Pt3Al (Pm-3m), Ti dopant on a Pt site, doped with 16.7% titanium by PBEsol+DMFT -> largest long-lived d-shell local moment in the paramagnetic state 0.487 μ_B, maximum instantaneous local moment of a d shell 1.615 μ_B
YMnFeSi2 (I-4m2) by PBEsol+DMFT -> largest long-lived d-shell local moment in the paramagnetic state 2.044 μ_B, maximum instantaneous local moment of a d shell 2.617 μ_B
HfMnPd6 (P6_3/mmc) by PBEsol+DMFT -> largest long-lived d-shell local moment in the paramagnetic state 4.025 μ_B, maximum instantaneous local moment of a d shell 4.114 μ_B
Ta2Nb4VN7 (P-6m2), S dopant on a N site (site 4 of 4), doped with 3.57% sulfur by PBEsol+DMFT -> largest long-lived d-shell local moment in the paramagnetic state 0.097 μ_B, maximum instantaneous local moment of a d shell 1.714 μ_B
quadruple perovskite CaCu3Mn4O12 by PBEsol+DMFT -> largest long-lived d-shell local moment in the paramagnetic state 2.938 μ_B, maximum instantaneous local moment of a d shell 3.132 μ_B
(11-20)-oriented VMo2CrN4 surface (P-6m2), 4.1 Å slab by PBEsol+DMFT -> largest long-lived d-shell local moment in the paramagnetic state 0.723 μ_B, maximum instantaneous local moment of a d shell 2.059 μ_B, quasiparticle mass enhancement 1.424
D024 TiPt3 by PBEsol+DMFT -> largest long-lived d-shell local moment in the paramagnetic state 0.076 μ_B, maximum instantaneous local moment of a d shell 1.556 μ_B
(001)-oriented CoPdNi surface (C2/m), 10.1 Å slab by PBEsol+DMFT -> largest long-lived d-shell local moment in the paramagnetic state 1.738 μ_B, maximum instantaneous local moment of a d shell 1.935 μ_B